DFT results

## alpha-Al2O3 (R-3c), Sc on Al's site, charge +1, spin 1/2, about C1 symmetry, nucleus: Al with 6 O at 1.82 to 2.01 Å, 2.01 Å from the atom with the most spin
DFT-HSE06 results
quadrupole coupling eQVzz/h of ²⁷Al: 3.81 MHz
field-gradient asymmetry η: 0.73
net spin on the atom (in its Voronoi cell): -0.005 electrons
net s spin on the atom (in its PAW sphere): -0.001 electrons
net p spin on the atom (in its PAW sphere): -0.002 electrons
net d spin on the atom (in its PAW sphere): -0.001 electrons

## 2H-aluminum nitride, manganese substituting for aluminum, charge +2, spin 1, about C3v symmetry, nucleus: Al with 4 N at 1.86 to 1.98 Å, 3.15 Å from the atom with the most spin, mean of 6 alike
r²SCAN on HSE06 geometries results
quadrupole coupling eQVzz/h of ²⁷Al: 8.27 MHz
net spin on the atom (in its Voronoi cell): 0.007 electrons